{"formula": "gas-phase dissociation NiMe2⁻ → NiMe + CH3⁻", "xc": "ωB97M-V//ωB97X-D3(BJ)", "remark": "not checked against measurements", "ΔE of dissociation at 0 K [eV]": 3.37}
{"formula": "dissociation of B(GeH₃)Cl₂⁺ into BCl₂⁺ and GeH₃ in the gas phase", "xc": "ωB97M-V//ωB97X-D3(BJ)", "remark": "not checked against measurements", "ΔE of dissociation at 0 K [eV]": 1.17}
{"formula": "the gas-phase dissociation BF2Cl⁺ → BFCl + F⁺", "xc": "ωB97M-V//ωB97X-D3(BJ)", "remark": "not checked against measurements", "ΔE of dissociation at 0 K [eV]": 12.25}
{"formula": "gas-phase dissociation Ge(iPr)Cl3⁻ → GeCl3 + iPr⁻", "xc": "ωB97M-V//ωB97X-D3(BJ)", "remark": "not checked against measurements", "ΔE of dissociation at 0 K [eV]": 4.69}
{"formula": "the gas-phase dissociation GaMe(NH3)⁺ → GaMe + NH3⁺", "xc": "ωB97M-V//ωB97X-D3(BJ)", "remark": "not checked against measurements", "ΔE of dissociation at 0 K [eV]": 3.74}
{"formula": "gas-phase dissociation CF3CH2OCF2CHF2⁻ (in loosely held pieces) → CHF2CF2O + CF3CH2⁻", "case": "parent molecule: 1,1,2,2-tetrafluoroethyl 2,2,2-trifluoroethyl ether", "xc": "ωB97M-V//ωB97X-D3(BJ)", "remark": "not checked against measurements", "ΔE of dissociation at 0 K [eV]": 3.24}
{"formula": "anion dissociation (WOBr⁻ → WBr⁻ + O, gas phase)", "xc": "ωB97M-V//ωB97X-D3(BJ)", "remark": "not checked against measurements; a ground state's spin is unsure", "ΔE of dissociation at 0 K [eV]": 7.68}
{"formula": "unimolecular decomposition of the free AuI cation to I + Au⁺", "xc": "ωB97M-V//ωB97X-D3(BJ)", "remark": "not checked against measurements; includes a large, rough spin-orbit shift", "ΔE of dissociation at 0 K [eV]": 2.23}
{"formula": "gas-phase dissociation Ni(CO)2(NCMe)⁻ → Ni(CO)2⁻ + MeCN", "case": "NCMe: acetonitrile", "xc": "ωB97M-V//ωB97X-D3(BJ)", "remark": "not checked against measurements; the double hybrid and the other functionals disagree", "ΔE of dissociation at 0 K [eV]": 0.50}
{"formula": "gas-phase dissociation Mo(NtBu)(OH)2⁻ → Mo(NtBu)(OH) + OH⁻", "xc": "ωB97M-V//ωB97X-D3(BJ)", "remark": "not checked against measurements", "ΔE of dissociation at 0 K [eV]": 3.49}
{"formula": "gas-phase dissociation NbCl5(PH3)⁺ (in loosely held pieces) → NbCl4(PH3) + Cl⁺", "xc": "ωB97M-V//ωB97X-D3(BJ)", "remark": "not checked against measurements; DFT may falsely share the charge between the ion's pieces", "ΔE of dissociation at 0 K [eV]": 6.45}
{"formula": "gas-phase dissociation InCl2(Me-amd)⁺ → InCl(Me-amd)⁺ + Cl", "case": "Me-amd: N,N'-dimethylacetamidinato", "xc": "ωB97M-V//ωB97X-D3(BJ)", "remark": "not checked against measurements", "ΔE of dissociation at 0 K [eV]": 2.34}
{"formula": "reaction NbCl₄⁺(g) → NbCl₃⁺(g) + Cl(g)", "xc": "ωB97M-V//ωB97X-D3(BJ)", "remark": "not checked against measurements", "ΔE of dissociation at 0 K [eV]": 4.24}
{"formula": "unimolecular decomposition AsCl₂(NCO)⁻ → Cl⁻ + AsCl(NCO) in vacuum", "xc": "ωB97M-V//ωB97X-D3(BJ)", "remark": "not checked against measurements", "ΔE of dissociation at 0 K [eV]": 1.45}
{"formula": "the gas-phase dissociation HfCl(NMe2)⁺ → Hf(NMe2) + Cl⁺", "xc": "ωB97M-V//ωB97X-D3(BJ)", "remark": "not checked against measurements", "ΔE of dissociation at 0 K [eV]": 11.58}
{"formula": "gas-phase dissociation TaCl5(py)⁻ → TaCl4(py) + Cl⁻", "case": "py: pyridine", "xc": "ωB97M-V//ωB97X-D3(BJ)", "remark": "not checked against measurements", "ΔE of dissociation at 0 K [eV]": 2.39}
{"formula": "rearranged ZnCl(OAc)⁺ → Zn(OAc) + Cl⁺ (gas phase)", "xc": "ωB97M-V//ωB97X-D3(BJ)", "remark": "not checked against measurements", "ΔE of dissociation at 0 K [eV]": 7.15}
{"formula": "splitting of Zr(SH)₂⁺ in vacuum into neutral Zr(SH) and the SH cation", "xc": "ωB97M-V//ωB97X-D3(BJ)", "remark": "not checked against measurements; a ground state's spin is unsure", "ΔE of dissociation at 0 K [eV]": 7.70}
{"formula": "the gas-phase dissociation AlMe2I⁺ → AlMeI⁺ + CH3", "xc": "ωB97M-V//ωB97X-D3(BJ)", "remark": "not checked against measurements", "ΔE of dissociation at 0 K [eV]": 1.19}
{"formula": "gas-phase dissociation MoCpMe⁺ → MoMe⁺ + Cp", "xc": "ωB97M-V//ωB97X-D3(BJ)", "remark": "not checked against measurements", "ΔE of dissociation at 0 K [eV]": 4.33}
{"formula": "reaction IrF₂Cl⁺(g) → IrFCl⁺(g) + F(g)", "xc": "ωB97M-V//ωB97X-D3(BJ)", "remark": "not checked against measurements; a ground state's spin is unsure", "ΔE of dissociation at 0 K [eV]": 3.04}
{"formula": "gas-phase dissociation La(OMe)3⁺ → La(OMe)2 + OCH3⁺ (rearranged)", "xc": "ωB97M-V//ωB97X-D3(BJ)", "remark": "not checked against measurements", "ΔE of dissociation at 0 K [eV]": 3.56}
{"formula": "the gas-phase dissociation SOF4⁻ → SOF3⁻ + F", "xc": "ωB97M-V//ωB97X-D3(BJ)", "remark": "not checked against measurements", "ΔE of dissociation at 0 K [eV]": 1.75}
{"formula": "dissociation of gaseous SiCl₃(OCH₂CF₃)⁺ into isomerized SiCl₂(OCH₂CF₃)⁺ and atomic Cl", "xc": "ωB97M-V//ωB97X-D3(BJ)", "remark": "not checked against measurements", "ΔE of dissociation at 0 K [eV]": 0.44}
{"formula": "the gas-phase dissociation RuOBr4⁻ → RuOBr3⁻ + Br", "xc": "ωB97M-V//ωB97X-D3(BJ)", "remark": "not checked against measurements; unsure, as CCSD(T) disagrees", "ΔE of dissociation at 0 K [eV]": 1.38}
{"formula": "gas-phase dissociation GaMe2(NCO)⁺ → GaMe2 + NCO⁺", "xc": "ωB97M-V//ωB97X-D3(BJ)", "remark": "not checked against measurements", "ΔE of dissociation at 0 K [eV]": 6.94}
{"formula": "the gas-phase dissociation AlMe(vinyl)⁻ → Al(vinyl)⁻ + CH3", "xc": "ωB97M-V//ωB97X-D3(BJ)", "remark": "not checked against measurements", "ΔE of dissociation at 0 K [eV]": 2.83}
{"formula": "gas-phase dissociation InH2Et⁺ → InH2⁺ + C2H5", "xc": "ωB97M-V//ωB97X-D3(BJ)", "remark": "not checked against measurements", "ΔE of dissociation at 0 K [eV]": 0.97}
{"formula": "the gas-phase dissociation Pt(MeCp)⁺ → Pt + MeCp⁺", "xc": "ωB97M-V//ωB97X-D3(BJ)", "remark": "not checked against measurements; a ground state's spin is unsure", "ΔE of dissociation at 0 K [eV]": 3.65}
{"formula": "gas-phase dissociation RuCpEt⁻ → RuEt + Cp⁻", "xc": "ωB97M-V//ωB97X-D3(BJ)", "remark": "not checked against measurements; a species has a lower, rearranged form", "ΔE of dissociation at 0 K [eV]": 2.86}
{"formula": "gas-phase dissociation GeH2(PMe3)⁺ → GeH(PMe3)⁺ + H", "xc": "ωB97M-V//ωB97X-D3(BJ)", "remark": "not checked against measurements", "ΔE of dissociation at 0 K [eV]": 2.18}
{"formula": "the gas-phase dissociation NbOBr2⁺ → NbBr2 + O⁺", "xc": "ωB97M-V//ωB97X-D3(BJ)", "remark": "not checked against measurements", "ΔE of dissociation at 0 K [eV]": 12.43}